According to r²SCAN, a defect pair of an interstitial O atom and Se at a substitutional site in diamond cubic Si [Fd-3m, No. 227] (charge 0, Cs symmetry, atom: the defect's O, with 2 Si as neighbours) has a largest eigenvalue of the on-site force-constant matrix (all other atoms held fixed) of 58.3 eV/Å², an intermediate principal value of the onsite force-constant tensor Φ$_{ii}$ (all other atoms clamped) of 4.18 eV/Å² and a self-force constant along the softest principal axis with the rest of the lattice frozen of 1.51 eV/Å².
At the transition-state theory on r²SCAN+rVV10 level, MoO2Cl2 adsorbed on a full inhibitor layer of hexafluoroacetylacetone (enol) (bound by Hhfac + NH2* → C5HO2F6* + NH3; 1.7 per nm²) on amorphous Si$_{3}$N$_{4}$, surface groups: 4.3 NH$_{2}$/nm² + 4.3 NH/nm² (1.16 nm² supercell, gas pressure 10 Pa) (remark: not checked against measurements; one patch of a glass that a learned potential made; the slab has a lower form; with estimated vibrations) shows a log10(equilibrium coverage) of the molecularly adsorbed species at 400 °C, as a fraction of sites and with reactions neglected of -9.8.
At the DD-r²SCAN level, a defect pair of an interstitial N atom and a Ti-on-Hf substitution in monoclinic HfO$_{2}$ [P2$_{1}$/c, No. 14] (global-minimum configuration found for each charge state) (remark: not checked against measurements) shows a lowest of the three principal elastic dipole components, charge +1, Fermi level pinned to the VBM (positive = lattice dilation) of -8.7 eV, an intermediate principal value of the elastic dipole tensor (positive = expansive) for charge state +1, Fermi level at the VBM of -1.4 eV and a largest elastic dipole eigenvalue at charge +1, Fermi energy at the valence-band maximum (positive if the lattice expands) of 0.9 eV.
According to r²SCAN-D4//ωB97X-D3(BJ), the dissociative attachment process e + GeH$_{3}$(NiPr$_{2}$) → H⁻ + GeH$_{2}$(NiPr$_{2}$) in the gas phase (remark: not checked against measurements) has a thermochemical threshold E$_{th}$(0 K) of 2.47 eV.
According to HSE06 on r²SCAN geometries, an O atom (bonded to 2 In and 2 Zn; 2.98 Å from the defect) at interstitial H (charge +1; as a hydroxyl; nearest metals Zn at 2.4 Å, Zn at 2.6 Å, Zn at 2.6 Å, In at 2.7 Å and In at 2.8 Å) in amorphous oxide of In and Zn in the atomic ratio 1:2 (remark: such values missed their lab check; a learned potential made the glass) has a nuclear quadrupole coupling constant C_Q of ¹⁷O of 3.63 MHz.
At the HSE06 (partly with r²SCAN force constants) + T-matrix and Boltzmann transport level, a Sb-on-Al substitution in zinc-blende AlP [F-43m, No. 216] (q = +2, defect density 1×10²⁰ cm⁻³, without phonon-carrier scattering) (remark: the same calculation in r2SCAN missed its lab check on dopants that give free carriers; the defect's scattering is probably a little low) shows a κ$_{lat}$ at 300 K with boundary scattering (L = 20 nm) of 10.4 W/mK, a κ$_{lat}$ at 300 K with boundary scattering (L = 100 nm) of 19.6 W/mK and a κ$_{lat}$ at 300 K with boundary scattering (L = 1000 nm) of 29.8 W/mK.
At the r²SCAN+rVV10 level, the reaction Si-H + NH3 → Si-NH2 + H2 of one molecule with one Si-H bond in a-SiC:H with 42 at.% H (modeled as Si$_{40}$C$_{44}$H$_{60}$) (at one 1.5 Å bond picked for a low product, with the attacked Si bonded to 1 H and 3 C, and the leaving H to 1 Si, at the transition state) (remark: the glass is a bond-switching model; other bonds change too) shows a partial-Hessian imaginary frequency (remaining host atoms fixed) of 544 cm⁻¹, a Si(attacked)–H(leaving) distance of 2.73 Å, a distance between the attacked Si and the N of the molecule of 1.78 Å, a N(molecule)–H(transferred) distance of 1.28 Å and a H–H distance between the leaving and transferred atoms of 0.95 Å.
At the r²SCAN+rVV10 level, initially bare NiAl(110), after adsorbing 13.0 I per nm² (0.92 nm² cell) (remark: a rebuilt layer, which a real surface needn't reach) shows an average Bader charge before modification on lifted surface Al bonded to 4 added I of 1.51 e and a mean Bader charge after the modification, lifted surface Al bonded to 4 I of the added atoms of 2.15 e.
According to PW6B95-D3(BJ)//ωB97X-D3(BJ), the gas-phase protolysis Pt(MeCp)(CH3)3 + CH3CH(CH3)OH → Pt(CH3CH(CH3)O)(MeCp)(CH3)2 + CH4 (remark: the same calculation in ωB97M-V missed its lab check on activation energies) has a H(TS) − H(separated reactants) at 298 K on the singlet (S = 0) surface of 180.1 kJ mol⁻¹.
At the r²SCAN on r²SCAN+rVV10 geometries level, a Zn atom (bonded to 2 O of the surface) of the adsorbed product of the step O-H* + O-ZnEt* → (O)2Zn* + C2H6 (earlier: ZnEt2 binds at O-H and loses Et as C2H6) on non-crystalline InGaZnO$_{4}$ carrying 6.9 OH per nm² of surface (surface coverage 0.86 nm⁻²) (remark: one small patch, and a learned potential made the glass; the surface is metastable, as it has a lower form; the product may have lower forms) shows a ground-state Bader charge of Zn of 1.18 e, a Q$_{Bader}$ of Zn (final state, incl. core-hole charge) of 1.73 e and a Bader electrons gained by the adsorbate upon core-hole creation (overestimates the charge transfer) of 0.45.
According to LDA, lithium- and silicon-codoped wurtzite AlN, with 12.5% and 25% of cation sites occupied, respectively (0 GPa, Al$_{30}$Si$_{12}$Li$_{6}$N$_{48}$ quasirandom supercell, single configuration, one polar domain) (remark: not checked against measurements) has an elastic constant C$_{11}$ of 358 GPa, an elastic constant C$_{12}$ of 124 GPa, an elastic constant C$_{13}$ of 104 GPa, an elastic constant C$_{33}$ of 336 GPa and an elastic constant C$_{44}$ of 109 GPa.
According to scalar-relativistic LDA, an isolated pair of neutral F and Ar atoms (lowest electronic state found, classical scattering by the repulsive part of the potential, by centre-of-mass energy) (remark: not checked against measurements) has a momentum-transfer cross section at 100 eV of 2.14 Å², a momentum-transfer cross section at 300 eV of 1.26 Å², a momentum-transfer cross section at 1000 eV of 0.572 Å² and a momentum-transfer cross section at 3000 eV of 0.227 Å².
According to rev-vdW-DF2//r²SCAN+rVV10, the reaction SiH2Cl2(g) → SiH2Cl* + Cl* (dissociative adsorption) at two neighbouring atoms of a step's edge (bare Si and bare Si) on otherwise H-terminated 4H-SiC(000-1) with bilayer steps (lateral cell area of 2.62 nm²) (remark: not checked against measurements; a structure isn't fully relaxed; its electronic state is in doubt) has a reaction energy ΔE, separated reactants → product of -3.15 eV.
At the PBEsol (partly with r²SCAN force constants) + T-matrix and Boltzmann transport level, Hf on Ge's site in zinc-blende GeSi [F-43m] (ordered model, neutral, Hf relaxed off the site, 1e20 defects/cm³) (remark: the same calculation in r2SCAN missed its lab check; from a small supercell, whose images affect the defect strongly; the real, disordered material conducts heat much less well) shows a lattice thermal conductivity κ$_{L}$ at 200 K of 40.8 W/mK, a lattice thermal conductivity κ$_{L}$ at 400 K of 24.4 W/mK and a lattice thermal conductivity κ$_{L}$ at 600 K of 18.5 W/mK.
At the rev-vdW-DF2 level, the loss of one H atom from adsorbed SiH$_{2}$CH$_{3}$ to the W(110) surface, leaving SiHCH$_{3}$* and H* (remark: this method missed its lab check) shows a barrier height from the adsorbed reactant to the transition state of 0.04 eV.
At the r²SCAN on r²SCAN+rVV10 geometries level, a C atom (in C7H11HfO2; bonded to 3 C and Hf) of the adsorbed product of the step O-Hf(MeCp)2(OMe)* + H2O → O-Hf(MeCp)(OH)(OMe)* + MeCpH (earlier: Hf(MeCp)2Me(OMe) binds at O-H and loses Me as CH4) on α-cristobalite SiO2(101) with 4.9 single silanols per nm² (coverage 0.61 per nm²) (remark: the product may have lower forms) shows a ground-state Bader charge of C of -0.22 e, a Q$_{Bader}$ of C (final state, incl. core-hole charge) of -1.25 e and a Bader electrons gained by the adsorbate upon core-hole creation (overestimates the charge transfer) of 0.09.